First-principles data

* monoclinic HfO$_{2}$, C-Nb pair (C$_{O}$–Nb$_{Hf}$), charge -2, spin 1/2, on the O site with 4 Hf at a mean 2.20 Å, about C1 symmetry, nucleus: Hf with 6 O at 2.06 to 2.27 Å and 1 C at 2.20 Å, 3.43 Å from the atom with the most spin: PBEsol on HSE06 geometries (remark: hardly checked against measurements for such a metal; the isotropic part lacks core polarization) A$_{iso}$(¹⁷⁷Hf) 10.8 MHz, ¹⁷⁷Hf anisotropic hyperfine parameter b (A∥ = a + 2b) -0.77 MHz